G0W0@ωB97X-D3(BJ)//ωB97X-D3(BJ) gives gaseous SiMe3(dmae) (name: (2-dimethylaminoethoxy)trimethylsilane) (remark: not checked against measurements) an electron binding energy of occupied level 24, numbered downward from the highest with degenerate levels taken together of 30.7 eV.